Calculated properties

With DFT (r2SCAN), we obtain for Mg2ZnAl3 (R-3m) a hyperbolic bandwidth of 0.00 eV and a ⟨ε2^inter⟩ (800–2500 nm) of 59.
With DFT (r2SCAN), we obtain for Ni₂As (Cmc2₁) a hyperbolic bandwidth of 0.00 eV and a ⟨ε2^inter⟩ (800–2500 nm) of 44.
Calculations on Fe₂NiPd (I4/mmm) with DFT (r2SCAN) yield a hyperbolic bandwidth of 0.00 eV and a ⟨ε2^inter⟩ (800–2500 nm) of 16.
With DFT (r2SCAN), we obtain for La₄O₂Se₃ (C2/m) a hyperbolic bandwidth of 0.27 eV and a ⟨ε2^inter⟩ (800–2500 nm) of 10.
Calculations on LaY₂Au₃ (P4/mmm) with DFT (r2SCAN) yield a hyperbolic bandwidth of 0.00 eV and a ⟨ε2^inter⟩ (800–2500 nm) of 33.
With r2SCAN+rVV10, we obtain for YTe5 (Cmcm) a hyperbolic bandwidth of 1.04 eV and a ⟨ε2^inter⟩ (800–2500 nm) of 17.
With DFT (r2SCAN), we obtain for SrPdAl₄ (Pmma) a hyperbolic bandwidth of 0.00 eV and a ⟨ε2^inter⟩ (800–2500 nm) of 27.
Calculations on CaRh₂Ge₂ (P4/nmm) with DFT (r2SCAN) yield a hyperbolic bandwidth of 0.00 eV and a ⟨ε2^inter⟩ (800–2500 nm) of 44.
With DFT (r2SCAN), we obtain for Ni₃AuGe₆ (R3̄m) a hyperbolic bandwidth of 0.00 eV and a ⟨ε2^inter⟩ (800–2500 nm) of 38.
With DFT (r2SCAN), we obtain for BaMgIn2 (R-3m) a hyperbolic bandwidth of 0.00 eV and a ⟨ε2^inter⟩ (800–2500 nm) of 31.
Calculations on Y₆AsP₂S₃ (C2/m) with DFT (r2SCAN) yield a hyperbolic bandwidth of 0.00 eV and a ⟨ε2^inter⟩ (800–2500 nm) of 2.7.
Calculations on VMo (Cmmm) with DFT (r2SCAN) yield a hyperbolic bandwidth of 0.00 eV and a ⟨ε2^inter⟩ (800–2500 nm) of 39.